Computed values

formula	space group	case	functional	remark	result
Fr5Cl2I3	C2/m	-	r2SCAN meta-GGA	-	atomic volume 54.8 Å³/atom
La2Cu4As2P	#20	-	DFT (PBEsol)	-	E_form -0.62 eV atom⁻¹
MgIrZn2	#139	(100) surface, 7.6 Å thick layer	HSE06 hybrid DFT	-	work function φ 4.12 eV
A15 V3Co	-	substitutional Pt impurity at the Co site (Pt(Co)), sublattice concentration 1/8	BEEF-vdW	-	density of states within about 0.4 eV of the Fermi energy 1.167 states/eV per atom
Ba2ScPd4Sn3	#115	-	DFT (PBEsol)	-	density of states within about 0.4 eV of the Fermi energy 0.644 states/eV per atom
rock salt hafnium mononitride	-	substitutional Cd impurity at the Hf site (CdHf), dopant: Cd, 12.5%	r2SCAN meta-GGA	-	density of states within about 0.4 eV of the Fermi energy 0.274 states/eV per atom
CsTlZn2Sb2	#164	(11-20) surface, 11.3 Å thick layer	DFT-LDA	-	theoretical smallest direct gap 0.505 eV
Pd7ZnSb2As2	I4/mmm	(100) surface, 8.0 Å film	r2SCAN meta-GGA	doubtful: it includes the strain energy of another functional's geometry	E_surf 0.96 J m-2
MgLuAlO4	#160	(11-20) surface, 6.7 Å thick layer	HISS	-	valence band maximum below the vacuum level 7.18 eV
Zr7C3N4	#8	substitutional Si impurity at the C site (SiC) (site 2 of 3), sublattice concentration 1/9	DFT-LDA	doubtful: it includes the strain energy of another functional's geometry	substitution energy 3.24 eV
CdAlCl4	#2	-	mBEEF	-	theoretical smallest direct gap 3.563 eV
Ti3Sb	#140	(101) surface, 7.0 Å thick layer	MS-PBEl	-	work function φ 3.48 eV